Simulation summary

| crystal | space group | case | method | result |
|---|---|---|---|---|
| Sc<sub>2</sub>Ni<sub>12</sub>P<sub>7</sub> | #174 | neutral V<sub>Sc</sub> (18-fold site), 42-site supercell | r2SCAN+rVV10 | density of states N(E) averaged over approximately E<sub>F</sub> ± 0.4 eV 0.530 states/eV per atom |
| PtNi<sub>2</sub>Cu<sub>3</sub> | #8 | (010)-oriented surface, 3.9 Å thick film | MACE-MPA-0 (machine-learned potential) | surface energy 1.8 J m⁻² |
| Ta<sub>2</sub>Ni<sub>2</sub>GeSi | #26 | (110)-oriented surface, 9.8 Å thick film | BEEF-vdW | density of states N(E) averaged over approximately E<sub>F</sub> ± 0.2 eV 0.828 states/eV per atom |
| Ni<sub>2</sub>Fe<sub>2</sub>Co<sub>3</sub> | #8 | - | TM | net magnetic moment μ 1.6 μB per atom |